Compound & Symmetry & System & Method & Density of states N(E) averaged over approximately EF ± 0.2 eV [states/eV per atom] \\
\hline
Rh8Pd & I4/mmm & - & HSE06 hybrid DFT & 1.018 \\
(110)-oriented ordered InP0.5Sb0.5 surface & Amm2 & 3.6 Å thick layer & r2SCAN meta-GGA & 0.345 \\